[MS2] ordered Mg₀.₅Zn₀.₅O, slab model of the (010) surface, film thickness ca. 11 Å, Miller–Bravais indices {10-10} in the hexagonal parent, Sn substitution at the outermost Mg positions: ionization potential = 5.57 eV
[LDA] GaAl2As3 (Imm2), (010) surface, 6.1 Å film: ionization potential = 5.38 eV
[r2SCAN] K₂Au₂GeSe₄, slab model of the (010) surface, thickness ≈ 10 Å, indices referred to the ordered cell, S substituted for the outermost Se: ionization potential = 5.34 eV
[PBE] Al₃As₂Sb (#44), (010) surface, d_slab = 18.8 Å: ionization potential = 4.85 eV
[PBE+D4] ordered InTe₀.₅Se₀.₅ (#160), 2D sheet, 2L (remark: doubtful): ionization potential = 5.06 eV
[rev-vdW-DF2] In₂SbCl (#187), 2D sheet, thickness 1 layer: ionization potential = 4.80 eV
[LDA] Cs4RhCuC4 (P-3m1), (11-20) surface, 5.6 Å film: ionization potential = 1.05 eV
[HSE06@PBE] AlIn2Ga3As6 (P31m), (10-10) surface, 18.4 Å film: ionization potential = 5.21 eV
[PBEsol] lead monotelluride, slab model of the (001) surface, thickness of about 10 Å, with substitution of the outermost Pb by Sn: ionization potential = 4.33 eV
[PBE] hexagonal lanthanum sesquioxide (#164), (112̄0) surface, d_slab = 5.9 Å: ionization potential = 3.66 eV
[HSE06@PBE] ordered In₀.₅Al₀.₅N (#122), (110) surface, d_slab = 8.3 Å: ionization potential = 6.08 eV
[PBE] Ge₂SiC (#156), (112̄0) surface, d_slab = 3.6 Å: ionization potential = 4.41 eV
[HSE06@PBE] ordered AlTe₀.₅Se₀.₅, neutral tellurium antisite on the selenium site in a sheet, cell size N_atoms = 36 (remark: doubtful): ionization potential = 5.53 eV
[PBEsol] Sn₃SeS₅, 2D sheet (remark: doubtful): ionization potential = 6.50 eV
[PBEsol] β-trisilicon tetranitride, (0001) surface, d_slab = 5.9 Å: ionization potential = 6.18 eV
[PBE] Ga₂AlAs₃ (#44), (010) surface, d_slab = 6.1 Å: ionization potential = 5.23 eV